## (101̄1)-oriented RaAs₂O₆ surface (P3̄1m, no. 162), d_slab = 13.9 Å
BEEF-vdW results
remark: doubtful: it includes the strain energy of another functional's geometry
γ_surf: 0.47 J/m^2

## GaB4As5 (Imm2), (100) surface, 6.9 Å film
PBEsol+D3(BJ) results
remark: doubtful: it includes the strain energy of another functional's geometry
γ_surf: 1.56 J/m^2

## (101̄0)-oriented HfSc₂B₆ surface (P6/mmm, no. 191), d_slab = 9.4 Å
HSE06 results
remark: doubtful: it includes the strain energy of another functional's geometry
γ_surf: 3.31 J/m^2

## (1 0 0)-oriented Au₂CaSi₂ surface (I4/mmm, no. 139), d_slab = 12.9 Å
HSE12+SOC results
remark: doubtful: it includes the strain energy of another functional's geometry
γ_surf: 1.03 J/m^2

## (0 1 0)-oriented CdCu₂SiS₃Se surface (Cm, no. 8), d_slab = 7.7 Å
LDA results
remark: doubtful: it includes the strain energy of another functional's geometry
γ_surf: 0.81 J/m^2

## (0 0 1)-oriented Ir₂LaMg₄ surface (P4₂/mnm, no. 136), d_slab = 10.0 Å
PBEsol results
γ_surf: 1.31 J/m^2

## (0 1 0)-oriented In₂B₂As₃Sb surface (Cm, no. 8), d_slab = 3.7 Å
MACE-MPA-0 (machine-learned potential) results
γ_surf: 0.28 J/m^2

## (112̄0)-oriented Zn₂Hg₂S₃Te surface (P3m1, no. 156), d_slab = 4.0 Å
MACE-MPA-0 (machine-learned potential) results
γ_surf: 0.07 J/m^2

## (0001)-oriented Y₃Ca surface (P6₃/mmc, no. 194), d_slab = 11.4 Å
LDA results
remark: doubtful: it includes the strain energy of another functional's geometry
γ_surf: 1.08 J/m^2

## (1 1 0)-oriented CuNiYMg surface (F4̄3m, no. 216), d_slab = 4.6 Å
PBEsol results
γ_surf: 1.08 J/m^2

## (1 1 0)-oriented ZnPt₂Si₂ surface (C2/m, no. 12), d_slab = 16.5 Å
HSE06 results
remark: doubtful: it includes the strain energy of another functional's geometry
γ_surf: 1.35 J/m^2

## (1 0 1)-oriented ZrGeO₄ surface (I4₁/a, no. 88), d_slab = 4.4 Å
HSE06 results
γ_surf: 1.06 J/m^2

## (101̄1)-oriented NiCo surface (P3̄m1, no. 164), d_slab = 6.2 Å
r2SCAN results
γ_surf: 2.89 J/m^2

## (0 0 1)-oriented Ti₂Zr₂C₃ surface (C2/m, no. 12), d_slab = 15.8 Å
WC results
remark: doubtful: it includes the strain energy of another functional's geometry
γ_surf: 2.27 J/m^2

## (101̄0)-oriented Cu₂Au₇ surface (P6̄2m, no. 189), d_slab = 13.3 Å
r2SCAN+D3(BJ) results
γ_surf: 1.53 J/m^2

## (1 1 0)-oriented Ta₂CN surface (Cmc2₁, no. 36), d_slab = 8.2 Å
PET-OMAD-S (machine-learned potential) results
γ_surf: 2.88 J/m^2